1. gaseous RhS2, name: rhodium disulfide: B2GP-PLYP-D3(BJ)//ωB97X-D3(BJ) (remark: not checked against measurements; a ground state's spin is unsure; a species has a lower, rearranged form; lacks the spin-orbit correction) VIE 9.37 eV, EA (adiabatic) 2.80 eV
2. gaseous SnCl2(AsH3), name: (arsine)dichlorotin: PBE0-D3(BJ)//ωB97X-D3(BJ) (remark: not checked against measurements) VIE 9.07 eV, adiabatic IP 8.64 eV, EA_vert 0.50 eV, adiabatic EA (anion relaxes to weakly associated fragments) 1.43 eV, vertical detachment energy of the anion (weakly bound fragments) 1.88 eV
3. gaseous ZrCpF3, name: (cyclopentadienyl)trifluorozirconium: r2SCAN-D4//ωB97X-D3(BJ) (remark: not checked against measurements) VIE 9.63 eV, adiabatic IP 9.08 eV, EA (adiabatic) 0.22 eV, anion vertical detachment energy 1.08 eV
4. gaseous Mo(CO)4(NMe3), name: tetracarbonyl(trimethylamine)molybdenum: B2GP-PLYP-D3(BJ)//ωB97X-D3(BJ) (remark: not checked against measurements) VIE 7.63 eV, AIE (cation rearranges) 7.34 eV, EA_vert 0.82 eV, EA (adiabatic) 1.08 eV, anion vertical detachment energy 1.39 eV
5. gaseous SiH3Me, name: methylsilane: PBE0-D3(BJ)//ωB97X-D3(BJ) (remark: not checked against measurements) VIE 11.53 eV, adiabatic IP 10.33 eV
6. gaseous GaMe2(O2CH), name: (formato)dimethylgallium: ωB97M-V//ωB97X-D3(BJ) (remark: not checked against measurements) VIE 10.17 eV, adiabatic IP 9.24 eV, adiabatic EA (anion rearranges during geometry optimization) 0.00 eV, VDE of the anion after isomerisation 1.79 eV
7. gaseous TiEtCl, name: chloro(ethyl)titanium: ωB97M-V//ωB97X-D3(BJ) (remark: not checked against measurements; not a one-electron transition, so may not be a spectrum's first strong band) VIE 7.08 eV
8. gaseous GaMe(OMe), name: methoxo(methyl)gallium: CCSD(T)//ωB97X-D3(BJ) (remark: not checked against measurements) VIE 7.57 eV, adiabatic IP 6.58 eV, EA_vert 1.08 eV, EA (adiabatic) 1.49 eV, anion vertical detachment energy 1.77 eV
9. gaseous Nb(OMe), name: methoxoniobium: ωB97M-V//ωB97X-D3(BJ) (remark: not checked against measurements) VIE 6.47 eV, adiabatic IP 6.07 eV, EA_vert 0.66 eV, EA (adiabatic) 0.70 eV, anion vertical detachment energy 0.72 eV
10. gaseous GeMe2Cl2, name: dichlorodimethylgermane: CCSD(T)//ωB97X-D3(BJ) (remark: not checked against measurements) VIE 10.79 eV, adiabatic IP 10.19 eV, EA (adiabatic) 0.55 eV, anion vertical detachment energy 2.64 eV
11. gaseous Mo(OH)4, name: tetrahydroxomolybdenum: r2SCAN-D4//ωB97X-D3(BJ) (remark: not checked against measurements) VIE 7.62 eV, adiabatic IP 6.84 eV
12. gaseous Rh(EtCp)(CO), name: carbonyl(ethylcyclopentadienyl)rhodium: ωB97M-V//ωB97X-D3(BJ) (remark: not checked against measurements; a ground state's spin is unsure) VIE 6.78 eV, adiabatic IP 6.54 eV, EA_vert 1.01 eV, EA (adiabatic) 1.39 eV
13. gaseous Ag(PF3), name: (trifluorophosphine)silver: CCSD(T)//ωB97X-D3(BJ) (remark: not checked against measurements) VIE 7.05 eV, adiabatic IP 6.44 eV, EA_vert 1.31 eV, EA (adiabatic) 1.59 eV, anion vertical detachment energy 1.73 eV
14. gaseous AgCl(PH3), name: chloro(phosphine)silver: CCSD(T)//ωB97X-D3(BJ) (remark: not checked against measurements) VIE 9.45 eV, adiabatic IP 9.37 eV, EA_vert 0.27 eV, EA (adiabatic) 0.32 eV, anion vertical detachment energy 1.01 eV
15. gaseous SiH3O, name: siloxy radical: CCSD(T)//ωB97X-D3(BJ) (remark: not checked against measurements) VIE 11.53 eV, AIE (cation rearranges) 6.15 eV, EA_vert 2.79 eV, anion vertical detachment energy 3.69 eV
16. gaseous Au(NH3), name: amminegold: r2SCAN-D4//ωB97X-D3(BJ) (remark: not checked against measurements) VIE 7.32 eV, adiabatic IP 6.99 eV, EA_vert 0.75 eV, adiabatic EA (anion relaxes to weakly associated fragments) 1.87 eV, vertical detachment energy of the anion (weakly bound fragments) 2.50 eV